DFT results

M11-L gives CaO3Sb in C2/m a calculated band gap of 1.7 eV.